| formula | symmetry | system | method | remark | result |
|---|---|---|---|---|---|
| RuMoN2 | R-3m | - | DFT-PBE | - | density of states within about 0.2 eV of the Fermi level 0.727 states/eV per atom; mean Fermi velocity 4.518 10⁵ m/s; shear modulus (Hill average) 76.29 GPa; Young's modulus (Hill average) 212.1 GPa; elastic constant C11 452.9 GPa; elastic constant C12 315.9 GPa |
| PbSi3C2Ge2 | Cmm2 | -2% uniaxial strain along [001] | r2SCAN+rVV10 | - | density of states within about 0.2 eV of the Fermi level 0.253 states/eV per atom |
| Cu4Ag2GaSn | Amm2 | - | WC | - | density of states within about 0.2 eV of the Fermi level 0.261 states/eV per atom |
| RuNi2AgAl4 | R-3m | +3.6% biaxial strain in the (0001) plane | DFT-PBE | - | density of states within about 0.2 eV of the Fermi level 0.334 states/eV per atom; energy relative to the unstrained cell 29.88 meV/atom; mean in-plane stress, positive in tension 9.519 GPa |
| Ge3Sn2C3 | P3m1 | - | DFT-PBEsol | - | density of states within about 0.2 eV of the Fermi level 0.320 states/eV per atom |
| rock-salt InN | Fm-3m | +0.8% biaxial strain in the (001) plane | RPBE | doubtful | density of states within about 0.2 eV of the Fermi level 0.029 states/eV per atom |
| TaNb2N3 | Immm | - | LDA (VWN) | - | density of states within about 0.2 eV of the Fermi level 0.466 states/eV per atom |
| WSe3 | P4/nmm | - | DFT-PBE | doubtful | density of states within about 0.2 eV of the Fermi level 0.305 states/eV per atom |
| IrNi2Cu2 | I4/mmm | - | DFT-PBE | - | density of states within about 0.2 eV of the Fermi level 1.396 states/eV per atom; spin polarisation near the Fermi level -47.82 %; largest spin moment on one atom 0.505 μB |
| TiSSe | P3m1 | - | PBE+D3(BJ) | - | density of states within about 0.2 eV of the Fermi level 0.249 states/eV per atom; mean Fermi velocity 3.660 10⁵ m/s |
| WSnTe4 | P3m1 | - | DFT (LDA) | - | density of states within about 0.2 eV of the Fermi level 0.678 states/eV per atom |
| Mg7Li | P-6m2 | -1% biaxial strain in the (0001) plane | SCAN | - | density of states within about 0.2 eV of the Fermi level 0.357 states/eV per atom |
| Nb2V2CN3 | Cm | -3% uniaxial strain along [001] | DFT-PBE | - | density of states within about 0.2 eV of the Fermi level 0.464 states/eV per atom; energy relative to the unstrained cell 10.92 meV/atom; uniaxial stress, positive in tension -11.72 GPa |
| SbBN2 | P3m1 | - | DFT-PBEsol | - | density of states within about 0.2 eV of the Fermi level 0.230 states/eV per atom; mean Fermi velocity 4.536 10⁵ m/s |
| PbSrNb2O6 | P4/mmm | on the lattice of BaSrNb2O6 | PBE+rVV10L | - | density of states within about 0.2 eV of the Fermi level 0.322 states/eV per atom |
| Ru2Cu | Fm-3m | - | MS2 | - | density of states within about 0.2 eV of the Fermi level 1.409 states/eV per atom; mean Fermi velocity 3.540 10⁵ m/s |
| Li4CuMnO4 | P2/m | - | LDA+U | - | density of states within about 0.2 eV of the Fermi level 0.301 states/eV per atom; spin polarisation near the Fermi level -16.18 %; largest spin moment on one atom 4.108 μB |
| TiNbNi2Si4 | P2/m | - | DFT-r2SCAN | - | density of states within about 0.2 eV of the Fermi level 0.508 states/eV per atom |
| PdIn2Sn2 | I4mm | - | DFT-PBEsol | - | density of states within about 0.2 eV of the Fermi level 0.484 states/eV per atom |
| C15 CaNi2 | - | - | DFT-PBE | - | density of states within about 0.2 eV of the Fermi level 0.921 states/eV per atom; shear modulus (Hill average) 42.47 GPa; Young's modulus (Hill average) 110.3 GPa; elastic constant C11 137.4 GPa; elastic constant C12 68.13 GPa; elastic constant C44 48.69 GPa |
| BaHfInSi2 | Cmmm | - | DFT-PBE | - | density of states within about 0.2 eV of the Fermi level 0.394 states/eV per atom |
| CuFeOS | P3m1 | - | DFT-r2SCAN | not the ground state | density of states within about 0.2 eV of the Fermi level 0.493 states/eV per atom; mean Fermi velocity 1.996 10⁵ m/s; spin polarisation near the Fermi level -46.82 %; largest spin moment on one atom 3.515 μB |
| Sn3Si5 | P3m1 | on the lattice of Ge3Si5 | SCAN | - | density of states within about 0.2 eV of the Fermi level 0.095 states/eV per atom |
| NbRuRhCo | Pmmm | +1.5% biaxial strain in the (001) plane | DFT (LDA) | - | density of states within about 0.2 eV of the Fermi level 0.929 states/eV per atom; mean Fermi velocity 3.935 10⁵ m/s |
| TiAgAl2 | P4/mmm | - | DFT-PBE | - | density of states within about 0.2 eV of the Fermi level 0.498 states/eV per atom; mean Fermi velocity 4.489 10⁵ m/s |
| HfSnSe3Te | Cm | +3% biaxial strain in the (100) plane | SCAN | - | density of states within about 0.2 eV of the Fermi level 0.379 states/eV per atom |
| potarite (PdHg) | P4/mmm | +1.5% biaxial strain in the (001) plane | WC | - | density of states within about 0.2 eV of the Fermi level 0.338 states/eV per atom; mean Fermi velocity 8.285 10⁵ m/s; mean in-plane stress, positive in tension 1.121 GPa |
| Heusler Ni2CuSn | - | - | DFT-PBEsol | - | density of states within about 0.2 eV of the Fermi level 0.541 states/eV per atom; mean Fermi velocity 6.201 10⁵ m/s; elastic constant C11 170.5 GPa; elastic constant C12 173.8 GPa; elastic constant C44 99.09 GPa |
| FeZnO2 | P-6m2 | on the lattice of MnZnO2 | DFT-r2SCAN | - | density of states within about 0.2 eV of the Fermi level 0.788 states/eV per atom; mean Fermi velocity 1.632 10⁵ m/s; spin polarisation near the Fermi level -96.20 %; largest spin moment on one atom 3.693 μB |
| In2PSb | C222 | on the lattice of In2AsSb | LDA+SOC | - | density of states within about 0.2 eV of the Fermi level 0.456 states/eV per atom; mean Fermi velocity 8.436 10⁵ m/s |
| VPt2S3Se3 | P3m1 | on the lattice of SnPt2S3Se3 | rev-vdW-DF2 | - | density of states within about 0.2 eV of the Fermi level 0.341 states/eV per atom; spin polarisation near the Fermi level 75.13 %; largest spin moment on one atom 1.374 μB |
| ZrTi2VSi4 | Pmmm | at 5 GPa | DFT-r2SCAN | - | density of states within about 0.2 eV of the Fermi level 0.505 states/eV per atom |